Relaxed structures from a DFT study of MoCl5 adsorbed on Mo(110) precovered with 5.3 CO per nm²

They can include metastable forms and reference structures, such as a clean host or a free molecule. Learned potentials proposed many of the starting structures, and made any amorphous part.

A slab (C6Cl5Mo65O6), relaxed in rev-vdW-DF2 with the first 32 atoms held:
82
Lattice="10.9074 0 0 -3.6358 10.2836 0 0 0 25" pbc="T T F"
Mo 0 0 6
Mo 2.727 0 6
Mo 5.454 0 6
Mo 8.181 0 6
Mo -0.909 2.571 6
Mo 1.818 2.571 6
Mo 4.545 2.571 6
Mo 7.272 2.571 6
Mo -1.818 5.142 6
Mo 0.909 5.142 6
Mo 3.636 5.142 6
Mo 6.363 5.142 6
Mo -2.727 7.713 6
Mo 0 7.713 6
Mo 2.727 7.713 6
Mo 5.454 7.713 6
Mo 0.909 1.285 8.226
Mo 3.636 1.285 8.226
Mo 6.363 1.285 8.226
Mo 9.089 1.285 8.226
Mo 0 3.856 8.226
Mo 2.727 3.856 8.226
Mo 5.454 3.856 8.226
Mo 8.181 3.856 8.226
Mo -0.909 6.427 8.226
Mo 1.818 6.427 8.226
Mo 4.545 6.427 8.226
Mo 7.272 6.427 8.226
Mo -1.818 8.998 8.226
Mo 0.909 8.998 8.226
Mo 3.636 8.998 8.226
Mo 6.363 8.998 8.226
Mo 2.728 0.014 10.432
Mo 8.169 0.006 10.436
Mo 1.819 2.567 10.44
Mo 7.305 2.594 10.446
Mo -2.7 7.706 10.446
Mo 2.706 7.694 10.443
Mo 1.821 10.241 10.431
Mo -0.007 0.021 10.498
Mo -0.896 2.595 10.451
Mo 4.537 2.554 10.486
Mo 0.918 5.134 10.469
Mo 3.662 5.143 10.467
Mo 6.35 5.135 10.464
Mo 9.068 5.164 10.492
Mo -0.016 7.726 10.468
Mo 5.454 7.715 10.511
Mo 0.874 1.277 12.638
Mo 3.634 1.281 12.565
Mo -0.003 3.824 12.605
Mo 8.22 3.82 12.62
Mo 1.816 6.441 12.596
Mo 4.486 6.456 12.627
Mo 6.44 8.915 12.632
Mo -1.736 9.039 12.625
Mo 0.955 9.009 12.622
Mo 6.319 1.33 12.737
Mo 5.51 3.918 12.655
Mo -0.935 6.421 12.741
Mo 3.682 9.025 12.742
Mo 9.082 1.236 12.753
Mo 2.722 3.836 12.768
Mo 7.284 6.463 12.787
C 5.42 0.267 14.222
C -0.861 2.447 14.167
C 2.858 7.705 14.158
C 7.027 2.458 14.271
C 3.718 2.951 14.323
C 1.92 4.521 14.479
Cl 5.709 5.555 14.562
Cl 5.198 9.811 14.578
Mo -2.355 7.748 14.685
Cl -2.251 10.28 14.824
Cl -0.839 6.052 15.21
O -0.695 2.678 15.328
O 7.261 2.891 15.35
O 2.699 7.52 15.327
O 1.38 10.177 15.277
O 4.01 2.682 15.431
O 1.668 4.743 15.593
Cl 7.193 7.715 16.562

A slab (C6Cl5Mo65O6), relaxed in rev-vdW-DF2 with the first 32 atoms held:
82
Lattice="10.9074 0 0 -3.6358 10.2836 0 0 0 25" pbc="T T F"
Mo 0 0 6
Mo 2.727 0 6
Mo 5.454 0 6
Mo 8.181 0 6
Mo -0.909 2.571 6
Mo 1.818 2.571 6
Mo 4.545 2.571 6
Mo 7.272 2.571 6
Mo -1.818 5.142 6
Mo 0.909 5.142 6
Mo 3.636 5.142 6
Mo 6.363 5.142 6
Mo -2.727 7.713 6
Mo 0 7.713 6
Mo 2.727 7.713 6
Mo 5.454 7.713 6
Mo 0.909 1.285 8.226
Mo 3.636 1.285 8.226
Mo 6.363 1.285 8.226
Mo 9.089 1.285 8.226
Mo 0 3.856 8.226
Mo 2.727 3.856 8.226
Mo 5.454 3.856 8.226
Mo 8.181 3.856 8.226
Mo -0.909 6.427 8.226
Mo 1.818 6.427 8.226
Mo 4.545 6.427 8.226
Mo 7.272 6.427 8.226
Mo -1.818 8.998 8.226
Mo 0.909 8.998 8.226
Mo 3.636 8.998 8.226
Mo 6.363 8.998 8.226
Mo 4.568 2.552 10.442
Mo 0.9 5.148 10.397
Mo 6.366 5.137 10.425
Mo -0.898 10.273 10.442
Mo 0.007 0.019 10.473
Mo 5.453 0.001 10.475
Mo 8.162 0.006 10.484
Mo 1.834 2.581 10.47
Mo 7.282 2.564 10.472
Mo 9.994 2.56 10.451
Mo 3.627 5.128 10.461
Mo 9.079 5.136 10.482
Mo -0.018 7.683 10.456
Mo 2.741 7.727 10.457
Mo 5.452 7.692 10.457
Mo 8.175 7.725 10.475
Mo 5.451 3.841 12.624
Mo 0.03 3.902 12.621
Mo 2.72 3.859 12.611
Mo 1.83 6.42 12.622
Mo 4.554 6.432 12.64
Mo 7.235 6.386 12.627
Mo 3.627 8.981 12.639
Mo 6.372 9.006 12.639
Mo 0.929 1.245 12.65
Mo 3.583 1.284 12.681
Mo 6.388 1.298 12.738
Mo 8.208 3.904 12.685
Mo -0.847 6.458 12.667
Mo -1.835 8.972 12.662
Mo 0.996 9.067 12.683
Mo 9.058 1.351 12.761
C 1.627 10.256 14.159
C 8.156 2.161 14.419
C 2.776 1.838 14.452
C 4.767 4.306 14.481
Cl 10.554 0.35 14.66
C 0.059 3.928 14.658
C 1.93 6.477 14.653
Mo 7.523 7.944 14.697
Cl 4.858 7.951 14.682
Cl -0.954 7.965 14.818
Cl 7.838 5.481 14.91
O 5.789 0.734 14.964
O 7.974 2.411 15.55
O 2.479 2.072 15.557
O 4.457 4.505 15.586
O 0.046 3.929 15.814
O 1.986 6.506 15.808
Cl 7.214 8.213 17.008

A slab (C6Cl5Mo65O6), relaxed in rev-vdW-DF2 with the first 32 atoms held:
82
Lattice="10.9074 0 0 -3.6358 10.2836 0 0 0 25" pbc="T T F"
Mo 0 0 6
Mo 2.727 0 6
Mo 5.454 0 6
Mo 8.181 0 6
Mo -0.909 2.571 6
Mo 1.818 2.571 6
Mo 4.545 2.571 6
Mo 7.272 2.571 6
Mo -1.818 5.142 6
Mo 0.909 5.142 6
Mo 3.636 5.142 6
Mo 6.363 5.142 6
Mo -2.727 7.713 6
Mo 0 7.713 6
Mo 2.727 7.713 6
Mo 5.454 7.713 6
Mo 0.909 1.285 8.226
Mo 3.636 1.285 8.226
Mo 6.363 1.285 8.226
Mo 9.089 1.285 8.226
Mo 0 3.856 8.226
Mo 2.727 3.856 8.226
Mo 5.454 3.856 8.226
Mo 8.181 3.856 8.226
Mo -0.909 6.427 8.226
Mo 1.818 6.427 8.226
Mo 4.545 6.427 8.226
Mo 7.272 6.427 8.226
Mo -1.818 8.998 8.226
Mo 0.909 8.998 8.226
Mo 3.636 8.998 8.226
Mo 6.363 8.998 8.226
Mo 7.269 2.572 10.441
Mo 0.923 5.141 10.448
Mo 3.625 5.122 10.449
Mo 8.176 7.711 10.411
Mo -3.633 10.275 10.431
Mo 2.736 0.001 10.45
Mo 5.431 0.002 10.456
Mo -0.897 2.59 10.456
Mo 1.841 2.562 10.464
Mo 4.568 2.55 10.504
Mo 6.354 5.117 10.483
Mo -1.81 5.157 10.454
Mo -0.012 7.698 10.451
Mo 2.726 7.698 10.494
Mo 5.474 7.727 10.465
Mo 4.522 10.281 10.457
Mo 9.147 1.253 12.608
Mo 0.009 3.881 12.595
Mo 2.73 3.884 12.624
Mo 5.406 3.925 12.649
Mo -0.919 6.413 12.583
Mo 0.83 8.947 12.648
Mo 6.351 8.946 12.64
Mo 3.557 9.121 12.62
Mo 0.981 1.323 12.676
Mo 1.855 6.396 12.663
Mo 4.561 6.444 12.741
Mo 7.34 6.392 12.656
Mo -1.874 9.005 12.667
Mo 3.683 1.275 12.751
Mo 6.396 1.294 12.778
Mo 8.204 3.839 12.767
C -1.481 4.72 14.206
C 3.83 5.18 14.212
C 0.99 2.457 14.369
Cl 4.805 8.229 14.532
C 9.303 1.137 14.64
Cl 6.666 3.068 14.591
C -2.422 9.453 14.575
C 7.16 6.445 14.687
Mo 1.677 10.15 14.696
Cl 1.329 7.646 14.822
Cl 3.782 1.559 15.229
O -1.136 5.056 15.295
O 3.622 4.885 15.351
O 1.012 2.883 15.462
O -2.648 9.61 15.704
O 9.377 1.107 15.791
O 7.124 6.423 15.841
Cl 2.865 10.093 16.673

A slab (C6Cl5Mo65O6), relaxed in rev-vdW-DF2 with the first 32 atoms held:
82
Lattice="10.9074 0 0 -3.6358 10.2836 0 0 0 25" pbc="T T F"
Mo 0 0 6
Mo 2.727 0 6
Mo 5.454 0 6
Mo 8.181 0 6
Mo -0.909 2.571 6
Mo 1.818 2.571 6
Mo 4.545 2.571 6
Mo 7.272 2.571 6
Mo -1.818 5.142 6
Mo 0.909 5.142 6
Mo 3.636 5.142 6
Mo 6.363 5.142 6
Mo -2.727 7.713 6
Mo 0 7.713 6
Mo 2.727 7.713 6
Mo 5.454 7.713 6
Mo 0.909 1.285 8.226
Mo 3.636 1.285 8.226
Mo 6.363 1.285 8.226
Mo 9.089 1.285 8.226
Mo 0 3.856 8.226
Mo 2.727 3.856 8.226
Mo 5.454 3.856 8.226
Mo 8.181 3.856 8.226
Mo -0.909 6.427 8.226
Mo 1.818 6.427 8.226
Mo 4.545 6.427 8.226
Mo 7.272 6.427 8.226
Mo -1.818 8.998 8.226
Mo 0.909 8.998 8.226
Mo 3.636 8.998 8.226
Mo 6.363 8.998 8.226
Mo -0.888 2.566 10.391
Mo 4.545 2.577 10.417
Mo 6.359 5.138 10.43
Mo 0.902 5.152 10.4
Mo 2.748 7.727 10.44
Mo -0.91 10.278 10.415
Mo 5.454 0.013 10.465
Mo 1.809 2.574 10.451
Mo 7.271 2.577 10.472
Mo -1.805 5.136 10.491
Mo 3.631 5.128 10.474
Mo 0.024 7.73 10.455
Mo 5.448 7.713 10.518
Mo 8.157 7.709 10.514
Mo 4.548 10.271 10.485
Mo 7.271 10.281 10.519
Mo 3.581 1.32 12.593
Mo 6.235 1.282 12.639
Mo 9.033 1.309 12.607
Mo 0.043 3.753 12.62
Mo 2.707 3.856 12.617
Mo 8.218 3.855 12.617
Mo 1.737 6.375 12.621
Mo 4.597 6.47 12.633
Mo 0.937 8.948 12.634
Mo -1.727 9.029 12.588
Mo 0.851 1.22 12.691
Mo -0.923 6.359 12.692
Mo 7.291 6.425 12.717
Mo 3.551 9.045 12.728
Mo 5.451 3.87 12.758
Mo 6.495 8.874 12.974
C 7.866 0.608 14.022
C 4.398 4.675 14.328
C 6.427 3.205 14.398
O 6.797 0.182 14.553
C 3.239 1.758 14.553
C 0.221 3.342 14.597
C 1.451 6.228 14.627
Cl 4.693 7.964 14.615
Cl 8.737 5.487 14.716
Mo -2.687 7.872 14.721
Cl -0.385 8.828 14.836
Cl 0.219 0.001 14.886
O 4.052 4.861 15.437
O 6.797 3.002 15.491
O 3.104 1.963 15.687
O 0.282 3.173 15.744
O 1.321 6.167 15.777
Cl 7.138 7.593 16.748

A slab (C6Cl5Mo65O6), relaxed in rev-vdW-DF2 with the first 32 atoms held:
82
Lattice="10.9074 0 0 -3.6358 10.2836 0 0 0 25" pbc="T T F"
Mo 0 0 6
Mo 2.727 0 6
Mo 5.454 0 6
Mo 8.181 0 6
Mo -0.909 2.571 6
Mo 1.818 2.571 6
Mo 4.545 2.571 6
Mo 7.272 2.571 6
Mo -1.818 5.142 6
Mo 0.909 5.142 6
Mo 3.636 5.142 6
Mo 6.363 5.142 6
Mo -2.727 7.713 6
Mo 0 7.713 6
Mo 2.727 7.713 6
Mo 5.454 7.713 6
Mo 0.909 1.285 8.226
Mo 3.636 1.285 8.226
Mo 6.363 1.285 8.226
Mo 9.089 1.285 8.226
Mo 0 3.856 8.226
Mo 2.727 3.856 8.226
Mo 5.454 3.856 8.226
Mo 8.181 3.856 8.226
Mo -0.909 6.427 8.226
Mo 1.818 6.427 8.226
Mo 4.545 6.427 8.226
Mo 7.272 6.427 8.226
Mo -1.818 8.998 8.226
Mo 0.909 8.998 8.226
Mo 3.636 8.998 8.226
Mo 6.363 8.998 8.226
Mo 2.74 0.022 10.443
Mo 8.173 0.007 10.449
Mo 7.312 2.587 10.431
Mo 6.346 5.122 10.443
Mo -2.714 7.704 10.422
Mo 1.817 10.24 10.432
Mo 0 0.017 10.492
Mo -0.897 2.589 10.462
Mo 1.812 2.57 10.461
Mo 4.535 2.578 10.514
Mo 0.91 5.143 10.473
Mo 3.635 5.148 10.46
Mo 9.078 5.159 10.473
Mo -0.02 7.718 10.472
Mo 2.714 7.696 10.463
Mo 5.437 7.707 10.492
Mo 3.619 1.278 12.59
Mo 8.172 3.816 12.62
Mo -0.036 3.853 12.618
Mo 5.455 3.873 12.589
Mo 7.263 6.375 12.625
Mo 1.807 6.462 12.616
Mo 6.459 8.931 12.637
Mo -1.771 9.023 12.624
Mo 0.943 9.02 12.619
Mo 9.076 1.223 12.725
Mo 0.893 1.266 12.655
Mo 4.558 6.448 12.655
Mo 3.689 9.028 12.732
Mo 6.316 1.319 12.756
Mo 2.71 3.87 12.795
Mo -0.991 6.486 12.771
C 5.42 0.259 14.236
C -0.754 2.424 14.151
C 7.023 2.513 14.234
C 2.923 7.628 14.155
C 3.76 3.134 14.371
C 1.707 4.569 14.408
Cl 5.199 9.823 14.584
Cl 6.1 6.107 14.813
Mo 7.866 7.937 14.761
Cl -1.906 10.216 14.81
Cl -1.103 6.559 15.195
O -0.666 2.519 15.338
O 7.287 3.035 15.271
O 2.847 7.488 15.339
O 1.38 10.126 15.275
O 4.118 2.887 15.461
O 1.345 4.821 15.491
Cl 7.213 8.402 16.94
